When nitrogen replacing oxygen (N_O) in ferroelectric orthorhombic HfO2 (substitutional 4a site bonded to 3 Hf and 1 O, mean bond length at the site 2.21 Å, atoms exchanged with the pure elemental phases) is calculated with HSE06 (remark: not checked against measurements), the formation energy at the VBM for charge state 0 is 5.36 eV and the formation energy at the VBM for charge state -1 is 7.69 eV.

We ran r²SCAN+rVV10 with HSE06 band edges on oxygen at an interstitial site (O_i) in ordered In0.75Al0.25As (P-43m) (ordered alloy, at the chemical-potential limit that minimizes the defect formation energy, μ_O = -4.8 eV referenced to the element) (remark: a lower state may be missing; not checked against measurements) and found that its formation energy at the VBM for charge state 0 is 2.92 eV, its formation energy at the VBM for charge state -2 is 5.29 eV and its formation energy for EF in the middle of the band gap is 2.92 eV.

When carbon replacing nitrogen (C_N) in YAl3N4 (Cm) (ordered alloy, substitution at a 2a site surrounded by 2 aluminum and 2 yttrium atoms on average 1.99 Å away, grown to best favour this substitution, with carbon and nitrogen chemical potentials of 0 and -2.67 eV referenced to the pure elements) is calculated with r²SCAN with HSE06 band edges (remark: the host itself is unstable; the chemical potentials are unsure; not checked against measurements), the formation energy at the VBM for charge state +2 is -1.42 eV, the formation energy at the VBM for charge state 0 is 1.97 eV and the formation energy at the VBM for charge state -1 is 4.22 eV.

We ran r²SCAN with HSE06 band edges on manganese replacing germanium (Mn_Ge) in zinc-blende Ge0.5Si0.5 (at the chemical-potential limit giving the lowest formation energy, Δμ(Mn) = -0.83 eV, Δμ(Ge) = 0 eV (elemental references)) (remark: not checked against measurements) and found that its formation energy at the VBM for charge state +1 is 2.58 eV, its formation energy at the VBM for charge state 0 is 2.63 eV, its formation energy at the VBM for charge state -1 is 3.20 eV, its formation energy at the VBM for charge state -2 is 4.22 eV and its formation energy for EF in the middle of the band gap is 2.63 eV.